Simulation summary

Formula, Space group, Case, Theory, Remark, Result
Al4MoTi(001) surface, "C2/m, #12", 18.1 Å thick layer, GGA-PBEsol, -, density of states N(E) averaged over approximately EF ± 0.2 eV 0.498 states/eV per atom
1T-PtTe2(10-10) surface, -, 7.0 Å thick layer, GGA-PBE, -, density of states N(E) averaged over approximately EF ± 0.2 eV 0.228 states/eV per atom
Al2CuNi(110) surface, "P4/mmm, #123", 6.2 Å thick layer, revPBE, -, density of states N(E) averaged over approximately EF ± 0.2 eV 0.423 states/eV per atom
RuNiAl2, -, "(110) film, about 10 Å thick, with Cu for the outermost Al", r²SCAN, -, density of states N(E) averaged over approximately EF ± 0.2 eV 0.510 states/eV per atom; electron spin polarization in an energy window around EF -27.48 %; highest spin moment of any atom 1.061 μ_B
HgPt3(111) surface, "Pm-3m, #221", 9.3 Å thick layer, GGA-PBEsol, -, density of states N(E) averaged over approximately EF ± 0.2 eV 1.055 states/eV per atom
CrS8Sn2W, "Pmm2, #25", "2D form, 1-layer", rev-vdW-DF2, -, density of states N(E) averaged over approximately EF ± 0.2 eV 0.420 states/eV per atom
BiIn(10-10) surface, "P63/mmc, #194", 14.4 Å thick layer, DFT-LDA, -, density of states N(E) averaged over approximately EF ± 0.2 eV 0.568 states/eV per atom
NbPS2Sc, "R3m, #160", -, PBE+D3(BJ), -, density of states N(E) averaged over approximately EF ± 0.2 eV 0.451 states/eV per atom
ZrCuSi2, P4/nmm, "(100) surface, 3.7 Å film", GGA-PBE, doubtful, density of states N(E) averaged over approximately EF ± 0.2 eV 0.668 states/eV per atom
Si2TaY(010) surface, "Pmc21, #26", 15.9 Å thick layer, GGA-PBE, -, density of states N(E) averaged over approximately EF ± 0.2 eV 0.481 states/eV per atom
Cu, -, "(001)-oriented slab, ≈11 Å thick, Cu → Pd substitution at the outermost Cu sites", PW91, -, density of states N(E) averaged over approximately EF ± 0.2 eV 0.518 states/eV per atom
CoAl2, P-3m1, "(11-20) surface, 4.1 Å film", GGA-PBEsol, -, density of states N(E) averaged over approximately EF ± 0.2 eV 0.905 states/eV per atom; electron spin polarization in an energy window around EF -47.50 %; highest spin moment of any atom 1.400 μ_B
rutile O2V(100) surface, -, 9.1 Å thick layer, DFT-LDA, -, density of states N(E) averaged over approximately EF ± 0.2 eV 0.643 states/eV per atom
NbSi2, -, "(0001)-oriented slab, ≈13 Å thick, Nb → Ta substitution at the outermost Nb sites", GGA-PBE, -, density of states N(E) averaged over approximately EF ± 0.2 eV 0.683 states/eV per atom
Ge2Hf3(100) surface, "P4/mbm, #127", 7.1 Å thick layer, MS2, -, density of states N(E) averaged over approximately EF ± 0.2 eV 1.035 states/eV per atom
Ga6La2Mn, -, "(111)-oriented slab, film thickness ~10 Å, plane indexed on the ordered lattice", GGA-PBE, -, density of states N(E) averaged over approximately EF ± 0.2 eV 0.601 states/eV per atom; electron spin polarization in an energy window around EF 8.83 %; highest spin moment of any atom 2.486 μ_B
NaCl-type BiY(001) surface, -, 9.5 Å thick layer, revPBE, -, density of states N(E) averaged over approximately EF ± 0.2 eV 0.141 states/eV per atom
CGeSiSn(11-20) surface, "R3m, #160", 5.7 Å thick layer, GGA-PBE, -, density of states N(E) averaged over approximately EF ± 0.2 eV 0.475 states/eV per atom
Cu3Ni(111) surface, "Pm-3m, #221", 8.2 Å thick layer, BLYP, -, density of states N(E) averaged over approximately EF ± 0.2 eV 0.470 states/eV per atom
L12 Fe3Pt(111) surface, -, 10.6 Å thick layer, GGA-PBE, -, density of states N(E) averaged over approximately EF ± 0.2 eV 1.230 states/eV per atom; electron spin polarization in an energy window around EF -52.45 %; highest spin moment of any atom 2.776 μ_B
GeMoSi(110) surface, "I4mm, #107", 7.0 Å thick layer, GGA-PBE, -, density of states N(E) averaged over approximately EF ± 0.2 eV 0.708 states/eV per atom
N3NbTiZr, "Imm2, #44", -, AM05, -, density of states N(E) averaged over approximately EF ± 0.2 eV 0.390 states/eV per atom
ordered Ta0.5Nb0.5N(11-20) surface, "P-6m2, #187", 7.3 Å thick layer, DFT-LDA, -, density of states N(E) averaged over approximately EF ± 0.2 eV 0.536 states/eV per atom
NbO2, C2/m, "(100) surface, 12.4 Å film", GGA-PBE, -, density of states N(E) averaged over approximately EF ± 0.2 eV 0.413 states/eV per atom